Task: estimate the PBEsol+U result for AuRhO2 in P63/mmc.
Answer: hole effective mass (harmonic mean over directions) 3.490 m_0